{"formula": "Al4Se3S", "sg": "P3m1", "case": "neutral Al vacancy (VAl) (site 1 of 4), 32-site supercell, all Δμ = 0 relative to the elemental phases", "xc": "MACE-MPA-0+D3(BJ) (machine-learned potential)", "formation energy E_f [eV]": 2.39}
{"formula": "Cu3AgAs4S4", "sg": "Pm", "case": "neutral S vacancy (VS) (site 2 of 4), 24-site supercell, all Δμ = 0 relative to the elemental phases", "xc": "DFT (PBE)", "remark": "doubtful: it includes the strain energy of another functional's geometry", "formation energy E_f [eV]": 1.73}
{"formula": "SnO", "case": "neutral O vacancy in a sheet, 36-atom cell, O-rich", "xc": "DFT (r2SCAN)", "remark": "doubtful: it includes the strain energy of another functional's geometry", "formation energy E_f [eV]": 4.49}
{"formula": "C15 Zn2Zr", "case": "neutral Zr vacancy (VZr), 24-atom host supercell, Zn-rich regime", "xc": "DFT (PBE)", "formation energy E_f [eV]": 0.82}
{"formula": "AlGa3As4", "sg": "Pm", "case": "neutral As vacancy (VAs) (site 2 of 4), 32-site supercell, all Δμ = 0 relative to the elemental phases", "xc": "WC", "remark": "doubtful: it includes the strain energy of another functional's geometry", "formation energy E_f [eV]": 3.47}
{"formula": "MgO", "sg": "Fm-3m", "case": "neutral O interstitial, 54-atom cell, Mg-rich", "xc": "DFT (LDA)", "remark": "doubtful: it includes the strain energy of another functional's geometry", "formation energy E_f [eV]": 7.95}
{"formula": "zinc blende cadmium telluride", "sg": "F-43m", "case": "neutral Te self-interstitial (Te_i), 32-atom host supercell, Cd-rich regime", "xc": "r2SCAN+D3(BJ)", "remark": "doubtful: it includes the strain energy of another functional's geometry", "formation energy E_f [eV]": 2.48}
{"formula": "MoWTe4", "sg": "P-6m2", "case": "neutral Te antisite on the W site (TeW), 24-site supercell, all Δμ = 0 relative to the elemental phases", "xc": "r2SCAN+rVV10", "remark": "doubtful: it includes the strain energy of another functional's geometry", "formation energy E_f [eV]": 2.79}
{"formula": "TaWMoN3", "sg": "P3m1", "case": "neutral N vacancy (next to 3 Ta and 3 W), 24-atom cell, from the pure elements", "xc": "DFT (PBEsol)", "remark": "doubtful: it includes the strain energy of another functional's geometry", "formation energy E_f [eV]": 2.38}
{"formula": "ReMo3S8", "sg": "Pmm2", "case": "neutral S vacancy (VS) (site 2 of 4), 24-site supercell, all Δμ = 0 relative to the elemental phases", "xc": "PBE+D3(BJ)", "formation energy E_f [eV]": 1.98}
{"formula": "Ge5Si3", "sg": "P3m1", "case": "neutral Ge vacancy (site 4 of 5), 32-atom cell, Ge-rich", "xc": "PET-OMAD-S (machine-learned potential)", "formation energy E_f [eV]": 2.37}
{"formula": "Al3CrO6", "sg": "R3", "case": "neutral Al vacancy (VAl) (site 3 of 3), 40-site supercell, all Δμ = 0 relative to the elemental phases", "xc": "DFT (PBE)", "remark": "doubtful", "formation energy E_f [eV]": 7.25}
{"formula": "Al5P2As3", "sg": "R3m", "case": "neutral As antisite on the P site (AsP) (site 1 of 2), 40-site supercell, all Δμ = 0 relative to the elemental phases", "xc": "SevenNet-0+D3(BJ) (machine-learned potential)", "formation energy E_f [eV]": 0.30}
{"formula": "MoSSe", "sg": "P-3m1", "case": "neutral Se-on-Mo antisite, 24-atom cell, from the pure elements", "xc": "SCAN", "remark": "doubtful: it includes the strain energy of another functional's geometry", "formation energy E_f [eV]": 5.88}
{"formula": "NiTiSi4", "sg": "R-3m", "case": "neutral Si antisite on the Ti site (SiTi), 24-site supercell, all Δμ = 0 relative to the elemental phases", "xc": "DFT (PBE)", "remark": "doubtful: it includes the strain energy of another functional's geometry", "formation energy E_f [eV]": 3.28}
{"formula": "SnZn2GeN4", "sg": "Pc", "case": "neutral N vacancy (VN) (site 4 of 4), 32-site supercell, all Δμ = 0 relative to the elemental phases", "xc": "PET-OMat-S (machine-learned potential)", "formation energy E_f [eV]": 1.63}
{"formula": "CV2", "sg": "P-3m1", "case": "neutral vanadium vacancy (Vac_V), C-rich chemical potentials, 27 atoms per supercell, biaxial ε∥ = +2.25% in (0001)", "xc": "DFT (PBEsol)", "formation energy E_f [eV]": 4.05}
{"formula": "Ti8Li3O16", "sg": "P-4m2", "case": "neutral O vacancy (VO) (site 4 of 4), 27-site supercell, all Δμ = 0 relative to the elemental phases", "xc": "DFT (PBE)", "remark": "doubtful: it includes the strain energy of another functional's geometry", "formation energy E_f [eV]": 5.91}
{"formula": "PtNi3Si4", "sg": "Pm", "case": "neutral Pt antisite on the Ni site (PtNi) (site 2 of 3), 32-site supercell, all Δμ = 0 relative to the elemental phases", "xc": "DFT (r2SCAN)", "formation energy E_f [eV]": -0.25}
{"formula": "antifluorite sodium sulphide", "sg": "Fm-3m", "case": "neutral S vacancy (VS), 48-atom host supercell, Na-rich regime", "xc": "DFT (PBE)", "formation energy E_f [eV]": 0.81}
{"formula": "HfSi5N8", "sg": "I-4", "case": "neutral Li interstitial, 28-atom cell, from the pure elements", "xc": "DFT (r2SCAN)", "formation energy E_f [eV]": 3.24}
{"formula": "Hf2CSn MAX phase", "sg": "P63/mmc", "case": "neutral Hf vacancy (VHf), 32-site supercell, all Δμ = 0 relative to the elemental phases", "xc": "DFT (r2SCAN)", "formation energy E_f [eV]": 3.80}
{"formula": "CaSrBr4", "sg": "R-3m", "case": "neutral Sr vacancy (VSr), 24-site supercell, all Δμ = 0 relative to the elemental phases", "xc": "DFT (PBE)", "formation energy E_f [eV]": 7.96}
{"formula": "HfZrN2", "sg": "P-3m1", "case": "neutral N vacancy (next to 3 Hf and 3 Zr), 32-atom cell, from the pure elements", "xc": "DFT (r2SCAN)", "formation energy E_f [eV]": 3.93}
{"formula": "Ni3Pt3Fe2", "sg": "Pmm2", "case": "neutral Fe vacancy (VFe) (site 1 of 2), 32-site supercell, all Δμ = 0 relative to the elemental phases", "xc": "SevenNet-0 (machine-learned potential)", "formation energy E_f [eV]": 1.29}
{"formula": "MoWS2Se2", "sg": "P-6m2", "case": "neutral Se antisite on the S site (SeS), 24-site supercell, all Δμ = 0 relative to the elemental phases", "xc": "PET-OMat-S (machine-learned potential)", "remark": "doubtful: it includes the strain energy of another functional's geometry", "formation energy E_f [eV]": 0.42}
{"formula": "InGaMgO4", "sg": "R3m", "case": "neutral In-on-Ga antisite, 28-atom cell, from the pure elements", "xc": "MACE-MPA-0 (machine-learned potential)", "formation energy E_f [eV]": 1.34}
{"formula": "NbTaN2", "sg": "P-6m2", "case": "neutral N vacancy (VN), 36-site supercell, all Δμ = 0 relative to the elemental phases", "xc": "MACE-MPA-0 (machine-learned potential)", "formation energy E_f [eV]": 3.42}
{"formula": "AlB2-type manganese diboride", "case": "neutral Mn vacancy (VMn), 24-atom host supercell, B-rich regime", "xc": "DFT (PBEsol)", "remark": "doubtful: it includes the strain energy of another functional's geometry", "formation energy E_f [eV]": 0.77}
{"formula": "Ti3HfSi8", "sg": "C222", "case": "neutral Hf antisite on the Ti site (HfTi) (site 1 of 2), 24-site supercell, all Δμ = 0 relative to the elemental phases", "xc": "PET-MAD-S 1.6 (machine-learned potential)", "formation energy E_f [eV]": 0.37}
{"formula": "Co4NbTa", "sg": "F-43m", "case": "neutral Co antisite on the Ta site (CoTa), 24-site supercell, all Δμ = 0 relative to the elemental phases", "xc": "DFT (PBEsol)", "formation energy E_f [eV]": 0.75}
{"formula": "Si3Ge3N8", "sg": "R3", "case": "neutral H interstitial (H_i), 28-site supercell, all Δμ = 0 relative to the elemental phases", "xc": "DFT (PBE)", "remark": "doubtful: it includes the strain energy of another functional's geometry", "formation energy E_f [eV]": 2.69}